crystal, space group, functional, formation energy from the elements [eV/atom]
BaTiS3 (barium titanium sulfide), Pm-3m, HSE06, -1.77